Calculated properties

Pd on Ti's site in amorphous Ti42Si8N50, mean over sites; RPBE on r²SCAN geometries (remark: not checked against measurements; a learned potential made the glass); substitutional defect formation energy (bulk Pd and bulk Ti reservoirs): 2.47 eV
the aqueous cleavage of the Ta-O bond of TaO(OH)2-OTaO(OH)2 (a cluster model of Ta2O5) by HF2⁻ with NH4⁺, 3 further explicit waters, etchant at 1 mol/L, its parts already together, a path on which the metal first binds the new group; LC-ωPBE-D3(BJ)/SMD//B3LYP-D4 (remark: this method missed its lab check; the change with temperature is unreliable; rough, as its top isn't a saddle; the metal has fewer neighbors than in many solids, so may react far more easily than its film; the metal may hold too few waters; ωB97M-V's barriers on metals are below measured ones; forms with a further bridge, which can be much lower, were left out); lg(k/s⁻¹) per bond from Eyring theory at 80 °C and c(preassociated etchant) = 1 mol/L: 3.7
a-InGaZnO₄, O atom (bonded to 1 Ga and 3 Zn; 2.44 Å from the defect) at an O vacancy with one H 3.5 Å away (charge -1; as H on metal; the missing O was bonded to 3 In and 1 Zn; the metals nearest to the vacant site are Zn at 1.5 Å, Zn at 1.7 Å, Zn at 1.8 Å, Zn at 2.4 Å and Zn at 3.2 Å); DFT-r2SCAN (remark: not checked against measurements; a learned potential made the glass; metals trap two of the electrons, and in HSE06 such forms are almost never as stable as charge +1; includes a lasting rearrangement of the glass; without the cell's charged background, about 0.2 eV higher per unit of positive charge; with the core hole its sign may differ); initial-state oxygen 1s core-electron binding energy minus its mean value in the film without defects: 0.87 eV; ΔE_B(O 1s, initial state) with respect to the same site in the defect-free cell: 0.40 eV
SiMe4 adsorbed on bare Al(111), coverage 0.91 per nm², intact; r²SCAN+rVV10; deformation energy of the surface: 0.00 eV; adsorbate deformation energy: 0.00 eV; interaction energy between the distorted adsorbate and distorted surface: -0.32 eV; ΔE_c,nl on adsorption (nonlocal dispersion term): -0.23 eV
fluorinated bixbyite Y₂O₃(111) surface (3.1 bridging F/nm²), C atom (in C2H3O2; bonded to 3 H and C) of reacted acetic acid (split into C2H3O2 (on Y) and H (on O)), adsorbate coverage of 0.52 per nm²; PBEsol ΔSCF on r²SCAN+rVV10 geometries (remark: not checked against measurements; other products may be lower); BE(C 1s) − BE(C 1s, C bonded to 3 H and C in AcOH gas): -1.18 eV
Cl occupying the oxygen site in a-In₂O₃, O site, d(O–In) = 2.09, 2.14, 2.21, 2.27 Å in the pristine structure; DD-PBE0 (remark: a learned potential made the glass; not checked against measurements; one site in one model; a lower form of another sort isn't counted); Fermi level, counted upwards from the conduction band minimum, at which the ion takes two electrons and parts into a neutral O vacancy and a distant ion (charge +1): 0.36 eV
loss of one H atom from adsorbed N₂H₄ to the Ru(0001) surface, leaving NH₂NH* and H*, at an oxygen precoverage of 5.9 atoms per nm², lateral cell area: 1.02 nm²; optB88-vdW//rev-vdW-DF2 (remark: the same calculation in rev-vdW-DF2 missed its lab check on clean surfaces' barriers); transition-state energy relative to the adsorbed reactant: 1.13 eV; reverse barrier referenced to the products adsorbed separately: 1.29 eV; change in apparent activation energy relative to the clean surface, both measured from the gas phase: 0.09 eV
alpha-Al2O3 (R-3c), interstitial Ru, charge +1, spin 1/2, about Ci symmetry, nucleus: O with 4 Al at 1.89 to 2.13 Å and 1 Ru at 2.08 Å, 2.08 Å from the atom with the most spin, mean of 4 alike; DD-PBE0 on HSE06 geometries; ¹⁷O hyperfine coupling (A_xx + A_yy + A_zz)/3: -5.56 MHz; electron–nuclear dipolar coupling constant T for ¹⁷O (A∥ = A_iso + 2T): -1.56 MHz; spin density integrated over the atom's Voronoi cell: 0.004 electrons
gaseous Co(vtms)(CO)(NO), name: carbonyl(nitrosyl)(vinyltrimethylsilane)cobalt; PBE0-D3(BJ)//ωB97X-D3(BJ) (remark: not checked against measurements); vertical IP: 7.25 eV; AIE (cation rearranges): 6.91 eV; anion VDE: 1.74 eV
clean m-ZrO₂(1̄11), surface Zr atom (bonded to 6 O, and to Cl of the adsorbate; 1.1 Å below the adsorbate-free surface's top heavy atom; one of 2 alike) beside intact adsorbed TaCl5, adsorbate coverage of 0.75 per nm²; PBEsol ΔSCF on r²SCAN+rVV10 geometries (remark: its lab check passed, but had no case like this; less sure for a transition metal in a compound); zirconium 3d5/2 core-electron binding energy shift (ΔCEBE) from the same level in the substrate: 0.05 eV
slab of Si(110) whose top-layer atoms are each capped with one H, etch step (*Si)(*SiH)2Si• + NF3(g) → (*Si)(*SiH)2SiF + NF2(g) (the dangling bond taking F from NF3), 1.25 nm² slab model; HSE06-D3(BJ)//r²SCAN+rVV10 (remark: not checked against measurements); binding energy of the reactant to the surface (negative if bound): -0.10 eV; E_rxn (non-interacting products minus non-interacting reactants): -3.17 eV; adsorbed product complex energy with respect to the isolated reactants: -3.28 eV; E_des of the gaseous product: 0.10 eV
monoclinic hafnium dioxide (P2₁/c), pair made of a zirconium-for-hafnium substitution and a zirconium-for-hafnium substitution, charge -1, spin 1/2, about C1 symmetry, nucleus: Hf with 7 O at 2.05 to 2.25 Å, 5.76 Å from the atom with the most spin; r²SCAN on HSE06 geometries; spin density integrated over the atom's Voronoi cell: 0.009 electrons
amorphous gallium zinc oxide with an atomic Ga:Zn ratio of 5:1, O atom (bonded to 3 Ga and 1 Zn at 1.86 to 2.10 Å), quenched structure 8, no defects; LAK on r²SCAN geometries (remark: such values missed their lab check; a learned potential made the glass); ¹⁷O quadrupolar coupling constant C_Q: -3.32 MHz
amorphous SiO₂ bearing 4.1 OH groups per square nanometer, O atom (in C3H7O2V; bonded to C and V; accepting an H bond from O) of the adsorbed product of the step O-H* + O-VO(OiPr)2* → (O)2VO(OiPr)* + iPrOH (earlier: VO(OiPr)3 binds at O-H and loses OiPr as iPrOH), adsorbate coverage of 0.69 per nm²; PBEsol ΔSCF on r²SCAN+rVV10 geometries (remark: not checked against measurements; one small patch, and a learned potential made the glass; the surface is metastable, as it has a lower form; the product may have lower forms); core-level O 1s binding-energy shift (relative to O bonded to C and V in gaseous VO(OiPr)3): 1.14 eV
bare W(110) surface, N atom (bonded to 2 C and Zr) of intact adsorbed ZrCp(NMe2)3, adsorbate coverage of 0.88 per nm²; r²SCAN on r²SCAN+rVV10 geometries (remark: partly dissociated, with a bond stretched by over 18%; the hole is probably overscreened in this small cell; a charge-transfer final state, so the main line may lie higher); final-state partial charge on N from Bader analysis, including the charge of the core hole: -1.19 e; ΔN_Bader of the adsorbate (core-hole state minus ground state, overestimates charge transfer): 0.81
a-Ga₂O₃, Ga atom (bonded to 5 O; 3.66 Å from the defect) at an O vacancy holding two H (charge 0; as two H on metals; the missing O was bonded to 3 Ga; nearest metals Ga at 1.9 Å, Ga at 2.2 Å, Ga at 2.6 Å, Ga at 2.7 Å and Ga at 2.9 Å); LAK on r²SCAN geometries (remark: such values missed their lab check; a learned potential made the glass); ⁷¹Ga quadrupolar coupling constant C_Q: 23.2 MHz